Calculated properties

Crystal & System & Functional & Remark & Quadrupole coupling C_Q of ¹⁷O [MHz] \\
\hline
low-density a-InGaZnO4 model with ρ = 4.75 g·cm⁻³ & O atom (bonded to 1 Ga and 2 Zn; 3.72 Å from the defect) at interstitial H (charge +1; as a hydroxyl; nearest metals Ga at 2.4 Å, Ga at 2.6 Å, Zn at 2.7 Å, Zn at 2.9 Å and In at 3.2 Å) & LAK on r2SCAN geometries & such values missed their lab check; a learned potential made the glass & 5.28 \\